DFT results

Within DFT (r2SCAN), brittle cleavage parallel to the (110) crystallographic plane of cubic platinum dialuminide in Fm-3m (isostructural with calcium fluoride) (remark: this method missed its lab check; leaves out plastic flow and lattice trapping) is found to have a minimum Griffith mode-I fracture toughness over crack-front directions of 0.63 MPa m^0.5 and a highest mode-I Griffith critical stress intensity K_G among all crack-front directions of 0.65 MPa m^0.5.
lanthanum-doped wurtzite Al0.67Sc0.33N (16.7% of cation sites) ((0001) film, -2% biaxial strain, one Al24Sc16La8N48 SQS) was studied in DFT (r2SCAN) (remark: the same calculation in HSE06 missed its lab check), where its computed energy gap (counting any defect levels) equals 2.55 eV.
the cyclic adsorbate cyclo[C(CH2)CHCHCHCH] on a Rh(111) slab was studied in RPBE//rev-vdW-DF2 (remark: the same calculation in rev-vdW-DF2 missed its lab check on binding energies), where its harmonic free energy of adsorption at 10 Pa and 200 °C equals -0.51 eV, its harmonic free energy of adsorption at 10 Pa and 300 °C equals -0.22 eV and its harmonic free energy of adsorption at 10 Pa and 400 °C equals 0.07 eV.
The Re interstitial (Re_i) in cubic cobalt disilicide in Fm-3m was studied in RPBE + defect scattering theory (remark: not checked against measurements), where its residual resistivity per atomic percent in the dilute limit equals 16.8 μΩ cm per at.%.
An O atom (bonded to 3 In and 1 Zn; 3.57 Å from the defect) at interstitial H (charge +1; as a hydroxyl; nearest metals Ga at 2.6 Å, In at 2.6 Å, Ga at 2.7 Å, In at 2.8 Å and In at 3.0 Å) in amorphous In-Ga-Zn oxide (In:Ga:Zn = 2:3:1) was studied in LAK on r2SCAN geometries (remark: such values missed their lab check; a learned potential made the glass), where its NQCC C_Q for ¹⁷O equals -2.11 MHz.
Within r2SCAN-D4//ωB97X-D3(BJ), PtBr2(CO)2 → PtBr2(CO) + CO (gas phase) (remark: not checked against measurements) is found to have a 0 K bond dissociation energy of 1.90 eV.
the ionizing electron–Pd(PF3)2 collision producing Pd(PF3) + PF3⁺ + 2e in the gas phase was studied in ωB97M-V//ωB97X-D3(BJ) (remark: not checked against measurements), where its minimum energy thermochemically required for the reaction at 0 K equals 12.57 eV.
A Zn atom (bonded to 5 O; 3.26 Å from the defect) at interstitial H (charge -1; as H on metal; nearest metals Zn at 1.7 Å, In at 1.8 Å, Ga at 2.5 Å, Zn at 3.3 Å and Zn at 3.3 Å) in a-InGaZnO4 cooled at a rate of 270 × 10¹² K/s was studied in DFT (r2SCAN) (remark: such values missed their lab check; a learned potential made the glass; usually not the lowest form at this charge), where its ⁶⁷Zn quadrupolar coupling constant C_Q equals 10.4 MHz and its asymmetry η_Q of the quadrupole coupling tensor equals 0.38.
cubic GaTa4Se8 in F-43m (structure optimized with r2SCAN) was studied in HSE06 + Boltzmann transport with a constant relaxation time (remark: the same calculation in r2SCAN missed its lab check on Hall coefficients for a constant mean free path), where its ordinary Hall effect (OHE) coefficient at 295 K (weak field, negative for electrons) equals -20.1 ×10⁻¹⁰ m³/C.
An In atom (with a share of the trapped electrons; neighbours O at 2.08, 2.09, 2.14 and 2.14 Å; H at 1.98 Å; nearest metal Zn at 3.11 Å; 1.98 Å from the defect) at an O vacancy holding one H (charge -1; as H on metal; the missing O was bonded to 3 In and 1 Zn; nearest metals In at 1.7 Å, In at 2.1 Å, In at 2.5 Å, In at 2.7 Å and Zn at 3.7 Å) in amorphous In-Ga-Zn-O (In:Ga:Zn = 3:1:2) was studied in DFT (r2SCAN) (remark: such values missed their lab check, which had only other elements; a learned potential made the glass; it may ionize in a larger cell; metals trap two of the electrons, and in HSE06 such forms are almost never as stable as charge +1), where its C_Q(¹¹⁵In) equals -135 MHz and its asymmetry η_Q of the quadrupole coupling tensor equals 0.49.
Within optB88-vdW//r2SCAN+rVV10, tetrakis(dimethylamido)hafnium adsorbed on a full inhibitor layer of diethyl sulfide (bound by Et2S → C4H9S* + ½ H2; 2.7 per nm²), less one molecule per cell, on pristine Cu(111) (1.48 nm² of surface per supercell) (remark: not checked against measurements) is found to have an adsorption energy of the intact molecule, negative when bound of -1.19 eV.
Within unimolecular rate theory on r2SCAN-D4//PBE0-D3(BJ), gaseous AlH3 (N2 bath gas at 100 Pa, reactant at 10 Pa) (remark: the same calculation in ωB97M-V missed its lab check on main-group rates) is found to have a log10(k_tot/s⁻¹) for one-step unimolecular decomposition at 100 °C of -23.6, a log10(k_tot/s⁻¹) for one-step unimolecular decomposition at 200 °C of -16.3, a log10(k_tot/s⁻¹) for one-step unimolecular decomposition at 300 °C of -11.6, a log10(k_tot/s⁻¹) for one-step unimolecular decomposition at 400 °C of -8.4 and a temperature needed for one-step unimolecular decomposition at a total rate of 0.01 s⁻¹ of 755 °C.
Cl trapped at a vacancy of Sc in ScAl in Pm-3m (Cl next to 1 Al and 4 Sc, one Al atom moved from its own site to a site of Sc, including the vacancy's formation, Cl taken from HCl with release of H2, removed Sc referred to the pure element) was studied in DFT (r2SCAN) (remark: not checked against measurements), where its energy of solution ΔE_sol (ZPE not included) equals 2.00 eV and its zero-point-corrected energy of solution ΔE_sol equals 1.99 eV.
Within ωB97X-D3(BJ), gaseous Sn(vinyl)2⁻ (doublet, anion of: divinyltin) is found to have a Sn–C distance (center to ligand) of 2.193 Å and a θ_C-Sn-C of 93 degrees.
a bilayer of WSSe (S-W-Se from the bottom) on WSe2 sliding from AbA BaB to AbA CbC stacking (sites lettered from the bottom, anions in capitals, strained to a common lattice) was studied in r2SCAN+rVV10 (remark: not checked against measurements), where its interlayer binding energy per unit area in the AbA BaB configuration equals 21.91 meV Å⁻², its activation barrier E_a for lateral sliding from the AbA BaB stacking order equals 23.12 meV per unit cell, its sliding barrier per area (initial stacking AbA BaB) equals 2.499 meV Å⁻², its sliding energy barrier from AbA CbC stacking equals 4.98 meV per unit cell and its max. interlayer shear stress (initial stacking AbA BaB) equals 544 MPa.
Within DFT (r2SCAN), wurtzite Al0.67Sc0.33N with Zn on 12.5% of the cation sites and compensating vacancies on 4.17% of the N sites (stress-free, one quasi-random Al26Sc16Zn6N46 cell, uniform polarization reversal through the layered hexagonal structure) (remark: not checked against measurements) is found to have an activation barrier for ferroelectric switching of 55.9 meV per formula unit and a ΔE between final and initial polarization states, E_final − E_initial, with dopants kept on their original sites of 23.6 meV per formula unit.